First-principles data

Compound	Space group	Theory	Result
intermetallic ScZr2TiCo2	Ibam	r2SCAN meta-GGA	principal EFG component Vzz at the Sc site -1.68 ×10²¹ V/m²; electric field gradient asymmetry η at the scandium nucleus 0.97; magnitude of the Sc quadrupole coupling constant 8.93 MHz; highest Sc NQR frequency 1.72 MHz; principal EFG component Vzz at the Zr site 7.04 ×10²¹ V/m²; electric field gradient asymmetry η at the zirconium nucleus 0.07
KLuS2 (potassium lutetium sulfide)	R-3m	r2SCAN meta-GGA	effective hole mass parallel to the ab plane 0.57 m0; m*h,∥c 4.3 m0
sodium scandium uranium telluride Na3Sc3UTe8	R-3m	r2SCAN+rVV10	electron density-of-states effective mass 2.6 m0; effective density of states in the conduction band at 300 K 1e+20 per cm³; CB1–CB2 separation within the CBM spin channel 0.24 eV; effective hole mass 0.81 m0; mh* (DOS) 1.5 m0; effective valence band density of states (300 K) 4.5e+19 per cm³
La2TeS	R-3m	r2SCAN+rVV10	DOS(EF) 0.30 per eV per atom